According to DFT-PBEsol, Lu_La (10-fold site) in rhombohedral La3Pt2 (space group R-3, No. 148) (substitution level 1/18) has a D(E) averaged from about 0.4 eV below to about 0.4 eV above EF of 0.949 states/eV per atom. According to DFT-r2SCAN, tetragonal NaBaNb2O6 (space group P4/mmm, No. 123) has a D(E) averaged from about 0.4 eV below to about 0.4 eV above EF of 0.178 states/eV per atom. According to DFT-r2SCAN, monoclinic In2HfCl2Br4(110) surface (space group C2/m, No. 12) (thickness t = 11.7 Å) has an electron affinity (EA) of 3.68 eV. According to r2SCAN+rVV10, Sb_Hg in trigonal HgO (mercury monoxide) (space group P3221, No. 154) (substitution level 1/12) has a theoretical E_LUMO − E_HOMO of 0.000 eV. Experimentally, HfAl3 (I4/mmm) has a band gap of 0 eV (metallic, no gap). At the DFT-r2SCAN level, HfAl3 (space group Fmmm) shows a theoretical E_gap of 0.00 eV. At the LAK level, the (100) surface of SrCaGe (space group P4/nmm) (17.1 Å film) shows a theoretical E_gap of 0.38 eV. According to DFT-r2SCAN, Cl_O (site 2 of 2) in rhombohedral Y3VO6 (space group R-3, No. 148) (substitution level 1/24) (remark: doubtful) has a substitutional energy of 2.85 eV. At the MVS level, a film with its surfaces parallel to the (101) planes of WGe2 (tungsten digermanide) (~12 Å thick) shows a theoretical E_gap of 0.00 eV. According to evGW0@r2SCAN, monoclinic Rb2SrZn2Se4 (space group C2/m, No. 12) has a theoretical E_gap of 3.31 eV. At the DFT-r2SCAN level, monoclinic Mg2Cd4Zn2PTe7 (space group Cm, No. 8) (short dopant–dopant distance) shows a closest separation of the P atom pair of 4.099 Å. At the r2SCAN-L level, Ga_Bi in rhombohedral perovskite BiAlO3 (substitution level 1/8) (remark: doubtful: it includes the strain energy of another functional's geometry) shows a substitutional energy of 0.30 eV. According to DFT-HSE06, tetragonal Sc4FeAl3(110) surface (space group P4/mmm, No. 123) (thickness t = 6.8 Å) (remark: doubtful: it includes the strain energy of another functional's geometry) has a γ_surf of 1.74 J/m². According to DFT-PBEsol, monoclinic Pd2NiAu3Sn6 (space group C2/m, No. 12) has a cell volume per atom of 20.3 Å^3/atom. According to DFT-PBEsol, neutral Mg_Na in tetragonal NaMg2AlS4 (space group I-42m, No. 121) (64-atom host supercell, chemical potentials taken from the elemental phases) (remark: doubtful) has a formation enthalpy of 1.61 eV. At the DFT-HSE06 level, tetragonal FrLiHgSe2(100) surface (space group I-4m2, No. 119) (thickness t = 6.6 Å) shows a theoretical direct gap Eg,dir of 1.782 eV. According to DFT-HSE06, the (110) surface of Ba3Ga4Si2 (space group C2/m) (16.2 Å film) has a theoretical E_gap of 0.00 eV. According to HISS, an atomically thin sheet of 2H-niobium(IV) telluride (1-layer slab) has a D(E) averaged from about 0.2 eV below to about 0.2 eV above EF of 0.797 states/eV per atom. At the DFT-r2SCAN level, neutral V_Ga (site 2 of 2) in monoclinic Sc2Ga3AlN6 (space group P2/m, No. 10) (24-atom supercell) shows a total magnetic moment per cell of 2.917 Bohr magnetons and a maximum local spin moment of 0.321 Bohr magnetons. At the DFT-r2SCAN level, neutral Ag_i in cubic Ca6Ag16N (space group Im-3m, No. 229) (46-atom supercell) shows a D(E) averaged from about 0.4 eV below to about 0.4 eV above EF of 0.344 states/eV per atom. At the LAK level, Bi substituting for Po in YPo (space group Fm-3m) (25% Bi) shows a D(E) averaged from about 0.4 eV below to about 0.4 eV above EF of 0.600 states/eV per atom. At the optPBE-vdW level, a neutral Ba-on-In antisite in BaInO3 (space group Pm-3m) (35-atom cell, from the pure elements) (remark: doubtful: it includes the strain energy of another functional's geometry) shows a formation enthalpy of 1.38 eV. According to DFT-HSE06, trigonal InYAl2N4 (space group P3m1, No. 156) ((0001) biaxial strain ε∥ = +3%, ordered-cell indexing) has a theoretical width of the largest electronic gap close to EF of 2.384 eV and a theoretical E_LUMO − E_HOMO of 2.384 eV. At the HSE12s level, the (010) surface of SrLaGa2 (space group P21/m) (10.8 Å film) (remark: doubtful: it includes the strain energy of another functional's geometry) shows a γ_surf of 0.88 J/m². At the DFT-PBEsol level, rhombohedral Ba2PI(11-20) surface (space group R-3m, No. 166) (thickness t = 9.4 Å) shows an electron affinity (EA) of 1.79 eV. At the DFT-HSE06 level, an atomically thin sheet of trigonal PbI2 (plumbous iodide) (space group P3m1, No. 156) (1-layer slab) shows an ionization energy of 6.89 eV. At the optB86b-vdW level, tetragonal Ru2CuAl3 (space group P4/nmm, No. 129) shows a D(E) averaged from about 0.4 eV below to about 0.4 eV above EF of 0.333 states/eV per atom. Measurements on Sr2SiO4 (P21/c) find a formation enthalpy of -2329 kJ/mol (monoclinic). At the PBEsol+D3(BJ) level, beta-distrontium silicate (space group P21/c, No. 14) (remark: doubtful: it includes the strain energy of another functional's geometry) shows a formation energy of -3.31 eV atom⁻¹. At the rev-vdW-DF2 level, neutral V_Cu (next to 6 Au, 4 Cu and 2 Pt) in monoclinic PtAu2Cu3 (space group C2/m, No. 12) (36-atom supercell) shows a D(E) averaged from about 0.4 eV below to about 0.4 eV above EF of 0.335 states/eV per atom. According to DFT (LDA), Br_Te (next to 2 Mo and 1 Re) in orthorhombic Mo2VReTe8 (space group Pmm2, No. 25) (12.5% Br-doped) has a D(E) averaged from about 0.4 eV below to about 0.4 eV above EF of 0.532 states/eV per atom, a spin polarization P close to the Fermi level of -5.01 % and a maximum local spin moment of 0.337 Bohr magnetons. At the PET-OMAD-S (machine-learned potential) level, Bi_Hf in tetragonal HfZr4N4 (space group I4/m, No. 87) (substitution level 1/4) shows a substitutional energy of 4.76 eV. According to BLYP, Ti substituting for Pb in PbSe2 (space group I4/mcm) (1 in 8) has a theoretical E_LUMO − E_HOMO of 0.000 eV. At the vdW-DF-C09 level, Cs2VF4 (space group I4/mmm) (remark: not the ground state) shows a magnetic moment per atom of 0.43 μB per atom.